Within DD-RSH-CAM + a hydrogenic model with r2SCAN's band mass, B_Si in C40 molybdenum disilicide (remark: an unsure finite-size correction; this method missed its lab check) is found to have a (0/−) charge transition level above the VBM of 0.00 eV and a (0/−) charge transition level below the CBM of 0.36 eV.
Ru_In in bixbyite indium oxide (lowest-energy structure taken separately for each charge) was studied in r2SCAN (remark: one charge would lose its carrier to a band; not checked against measurements), where its (+/0) charge transition level above the VBM equals 1.97 eV, its pressure coefficient of ε(+1/0) − E_V equals 2 meV/GPa and its pressure coefficient of E_C − ε(+1/0) equals 31 meV/GPa.
Within dielectric-dependent range-separated hybrid r2SCAN, a vacancy of S beside a vacancy of S across the layer in free-standing monolayer SnS (puckered) (remark: such values missed their lab check) is found to have a (+/0) charge transition level above the VBM of 1.24 eV, a (+/0) charge transition level below the CBM of 1.84 eV, a position of the +1/0 defect transition level relative to E_vac of -4.43 eV, a (0/−) charge transition level above the VBM of 1.93 eV, a (0/−) charge transition level below the CBM of 1.16 eV and a position of the 0/-1 defect transition level relative to E_vac of -3.75 eV.
Ta on Mo's site beside a vacancy of Se in free-standing monolayer 2H-MoSe2 was studied in HSE06 (remark: depends on the cell's size; the carrier is lower when delocalised; such values missed their lab check), where its (+/0) charge transition level above the VBM equals -0.30 eV, its (+/0) charge transition level below the CBM equals 2.28 eV and its position of the +1/0 defect transition level relative to E_vac equals -6.02 eV.
Within DD-RSH-CAM, Zr_Al in CuAu-I GaAlAs2 (atomically ordered alloy) (remark: less sure for a partly filled d or f shell; this method missed its lab check) is found to have a (+/0) charge transition level above the VBM of 1.28 eV and a (+/0) charge transition level below the CBM of 0.76 eV.
Ru_i in fluorite calcium fluoride was studied in r2SCAN with HSE06 band edges (remark: a lower state may be missing; less sure for a partly filled d or f shell; the host's gap may be too narrow), where its (+/0) charge transition level above the VBM equals 7.34 eV, its (+/0) charge transition level below the CBM equals 2.11 eV, its (0/2−) charge transition level above the VBM equals 8.03 eV and its (0/2−) charge transition level below the CBM equals 1.42 eV.
Interstitial Ge in diamond cubic Si in Fd-3m (net spin 1 μB at charge +1 and 0 μB at charge 0, in a metastable form at charge +1) was studied in r2SCAN (remark: one charge is never the lowest (negative U); this method missed its lab check), where its (+/0) charge transition level above the VBM equals 0.13 eV and its (+/0) charge transition level below the CBM equals 0.65 eV.
Within HSE06, Si_N in AlN (aluminum nitride) (net magnetization 2 μB (q = +3), 3 μB (q = +2)) (remark: one charge is never the lowest (negative U); the spin is unsure) is found to have a (3+/2+) charge transition level above the VBM of 1.42 eV and a (3+/2+) charge transition level below the CBM of 4.17 eV.
W on Hf's site in monoclinic HfO2 in P21/c (net spin 1 μB at charge +1 and 2 μB at charge 0) was studied in HSE06, where its (+/0) charge transition level above the VBM equals 3.48 eV and its (+/0) charge transition level below the CBM equals 2.24 eV.
Within G0W0@r2SCAN + r2SCAN relaxation energies, Ru_Y in YAG (YAG) in Ia-3d (remark: less sure for a partly filled d or f shell; the host's gap may be too narrow; not converged with the cell's size; not checked against measurements) is found to have a (2+/+) charge transition level above the VBM of 1.76 eV and a (+/0) charge transition level above the VBM of 2.95 eV.
Within DD-r2SCAN, Bi_Si in β-silicon nitride (lowest-energy structure taken separately for each charge) (remark: not checked against measurements) is found to have a (+/−) charge transition level above the VBM of 2.51 eV, a pressure coefficient of ε(+1/-1) − E_V of -8 meV/GPa and a pressure coefficient of E_C − ε(+1/-1) of 22 meV/GPa.
F_S adjacent to V_S in the same S plane, free-standing 2H-MoS2 single layer was studied in r2SCAN+rVV10 (remark: such values missed their lab check), where its (+/0) charge transition level above the VBM equals 0.61 eV, its (+/0) charge transition level below the CBM equals 1.16 eV, its position of the +1/0 defect transition level relative to E_vac equals -5.55 eV, its (0/−) charge transition level above the VBM equals 1.70 eV, its (0/−) charge transition level below the CBM equals 0.07 eV and its position of the 0/-1 defect transition level relative to E_vac equals -4.46 eV.
Cl_N in GaAl7N8 in Cm (chemically ordered alloy, 4b position with a first shell of 3 Al and 1 Ga at a mean radius of 1.90 Å) was studied in r2SCAN with HSE06 band edges (remark: the host's gap may be too narrow), where its (2+/+) charge transition level above the VBM equals 4.28 eV, its (2+/+) charge transition level below the CBM equals 0.95 eV, its (+/0) charge transition level above the VBM equals 4.67 eV and its (+/0) charge transition level below the CBM equals 0.56 eV.
Pd_i in MgO (magnesium oxide) was studied in HSE06 (remark: a lower state may be missing; less sure for a partly filled d or f shell; a charge may not be stable; the host's gap may be too narrow; this method missed its lab check), where its (3+/2+) charge transition level above the VBM equals 0.22 eV and its (3+/2+) charge transition level below the CBM equals 6.32 eV.
Within HSE06 + a hydrogenic model with r2SCAN's band mass, Si_i in tausonite (strontium titanate) (remark: a lower state may be missing; the host's gap is unsure; this method missed its lab check) is found to have a (+/0) charge transition level above the VBM of 3.33 eV and a (+/0) charge transition level below the CBM of 0.00 eV.
Interstitial P in zinc-blende ZnSe in F-43m was studied in G0W0@r2SCAN + r2SCAN relaxation energies (remark: a lower state may be missing; a charge may not be stable; the host's gap may be too narrow; not converged with the cell's size; not checked against measurements), where its (2+/+) charge transition level above the VBM equals 0.42 eV.